Crystal, Case, Method, Remark, Result
nitrogen substituting for oxygen in amorphous indium gallium zinc oxide (In:Ga:Zn = 1:3:2), "parent site O, CN = 3: Ga (1.84 Å), Zn (1.89 Å), In (2.16 Å)", r²SCAN, "a learned potential made the glass; not checked against measurements, and a related check on crystals missed; a single hole may be bound too weakly; one site in one model; may include the glass's own relaxation", transition level ε(+/0) measured down from the CBM 1.28 eV; transition level ε(0/-) measured down from the CBM 0.46 eV; transition level ε(+/0) measured from the VBM 0.35 eV; transition level ε(0/-) measured from the VBM 1.17 eV
nitrogen substituting for oxygen in amorphous indium gallium zinc oxide (In:Ga:Zn = 3:1:1), "original O-site coordination: 1 Ga + 3 In at 2.00, 2.19, 2.32 and 2.34 Å, respectively", HSE, "a learned potential made the glass; not checked against measurements, and a related check on crystals missed; the RPA puts such levels lower in energy; one site in one model", transition level ε(+/-) measured down from the CBM 0.78 eV
H_i in a-InGaZnO4, "168-atom supercell, sample 3", HSE, a learned potential made the glass; not checked against measurements; the RPA puts such levels lower in energy, "E_CBM − ε(+1/-1) for the lowest-energy site at each q (hydride only at q = -1) -0.93 eV; (+1/-1) charge transition level below the conduction band minimum, between the most stable site of each charge state -0.51 eV"
substitutional N on the O site in amorphous In-Zn-O (In:Zn = 5:1), "at an O site originally bonded to Zn at 2.04 Å, In at 2.27 Å, In at 2.32 Å, In at 2.43 Å, In at 2.53 Å", r²SCAN, "a learned potential made the glass; not checked against measurements, and a related check on crystals missed; a single hole may be bound too weakly; one site in one model", transition level ε(+/0) measured down from the CBM 0.18 eV; transition level ε(0/-) measured down from the CBM 0.16 eV; transition level ε(+/0) measured from the VBM 0.69 eV; transition level ε(0/-) measured from the VBM 0.71 eV
O-vacancy defect in an a-In-Ga-O film composition of In:Ga = 1:2 (atomic), "180-atom supercell, sample 4", HISS, a learned potential made the glass; not checked against measurements; corrected for the glass's own relaxation, "(+2/0) charge transition level below the conduction band minimum, between the most stable site of each charge state 0.20 eV"
F on O's site in amorphous In-Ga-Zn oxide (In:Ga:Zn = 4:2:3), "at an O site originally bonded to Ga at 1.80 Å, Zn at 1.89 Å, In at 2.14 Å", r²SCAN, "a learned potential made the glass; not checked against measurements; one site in one model; the ion has left its site, so it's more like an interstitial near a neutral vacancy", transition level ε(+/-) measured down from the CBM -0.80 eV
F on O's site in amorphous In-Ga-Zn oxide (In:Ga:Zn = 2:1:2), "at an O site originally bonded to Ga at 1.90 Å, Zn at 2.05 Å, Zn at 2.05 Å, Zn at 2.05 Å", r²SCAN, a learned potential made the glass; not checked against measurements; one site in one model; in a larger cell the conduction band may take its electrons; includes a lasting rearrangement of the glass, transition level ε(+/-) measured down from the CBM -1.25 eV
substitutional Cl on the O site in amorphous Ga-Zn-O (Ga:Zn = 5:1), "O site, first coordination shell in the undefected structure: 3 Ga at 1.83, 1.84, 1.92 Å", HISS, "a learned potential made the glass; not checked against measurements; one site in one model; the ion has left its site, so it's more like an interstitial near a neutral vacancy", transition level ε(+/-) measured down from the CBM 0.09 eV
nitrogen substituting for oxygen in amorphous indium gallium zinc oxide (In:Ga:Zn = 5:1:3), at an O site with original Zn–O bonds of 1.90 and 2.10 Å and In–O bonds of 2.11 and 2.15 Å, r²SCAN, "a learned potential made the glass; not checked against measurements, and a related check on crystals missed; the RPA puts such levels lower in energy; one site in one model", transition level ε(+/-) measured down from the CBM 0.46 eV
interstitial O in amorphous In-Ga-Zn oxide (In:Ga:Zn = 1:1:4), "at a site where it rests at charge 0 as a peroxide ion, with O bonded to Zn at 2.09 Å, Zn at 2.48 Å, In at 2.58 Å, and O bonded to Zn at 2.07 Å, In at 2.20 Å, In at 2.23 Å", HSE06 (relaxed in HSE06), "a learned potential made the glass; not checked against measurements, and a related check on crystals missed; one site in one model", transition level ε(0/-) measured down from the CBM 0.90 eV; transition level ε(-/2-) measured down from the CBM 1.09 eV; transition level ε(0/2-) measured from the VBM 1.44 eV; transition level ε(0/-) measured from the VBM 1.53 eV; transition level ε(-/2-) measured from the VBM 1.34 eV
O-vacancy defect in an a-In-Zn-O film composition of In:Zn = 1:2 (atomic), "156-atom supercell, sample 6", HISS, a learned potential made the glass; not checked against measurements, "(+2/0) charge transition level below the conduction band minimum, between the most stable site of each charge state -0.08 eV"
interstitial O2 molecule in 1:3:6 amorphous In-Ga-Zn oxide (ratio In:Ga:Zn), "at a void-edge site hosting molecular O2 (S = 1) at q = 0, neither O coordinated to a metal", HSE06 (relaxed in HSE06), "a learned potential made the glass; not checked against measurements, and a related check on crystals missed; one site in one model", transition level ε(0/2-) measured down from the CBM 0.54 eV; transition level ε(0/-) measured down from the CBM 0.34 eV; transition level ε(-/2-) measured down from the CBM 0.73 eV
two H trapped at one O vacancy in amorphous In–Ga–O with an In:Ga cation ratio of 2:1, site average, HSE, a learned potential made the glass; not checked against measurements; the RPA puts such levels lower in energy, "transition level ε(2+/0) measured down from the CBM -0.92 eV; (+2/0) charge transition level below the conduction band minimum, after any downhill hop in each charge state -0.89 eV"
O vacancy holding one H in amorphous In-Zn oxide (In:Zn = 1:3), "site with 4 Zn neighbours, averaged over 3 sites", HSE, "a learned potential made the glass; not checked against measurements; the RPA puts such levels lower in energy; some of its traps are shallow in r2SCAN, and may ionise in a larger cell", "transition level ε(+/-) measured down from the CBM -0.85 eV; (+1/-1) charge transition level below the conduction band minimum, after any downhill hop in each charge state -1.04 eV"
substitutional N on the O site in amorphous In-Ga-O (In:Ga = 1:5), "O site, first coordination shell in the undefected structure: 3 Ga at 1.84, 1.84, 1.92 Å", r²SCAN, "a learned potential made the glass; not checked against measurements, and a related check on crystals missed; the RPA puts such levels lower in energy; one site in one model; includes a lasting rearrangement of the glass", transition level ε(+/-) measured down from the CBM 0.85 eV
Cl on O's site in amorphous In-Ga-Zn oxide (In:Ga:Zn = 10:1:1), "at an O site originally bonded to In at 2.01 Å, In at 2.12 Å, In at 2.14 Å", DD-PBE0, a learned potential made the glass; not checked against measurements; one site in one model, transition level ε(+/-) measured down from the CBM -0.51 eV